According to DFT (r2SCAN), lanthanum orthotantalate in P2/c has a calculated band gap of 4.44 eV.
According to DFT-PBE, a hexagonal tungsten silicide(0001) slab (thickness t = 11.1 Å) has a surface energy of 1.91 J/m2.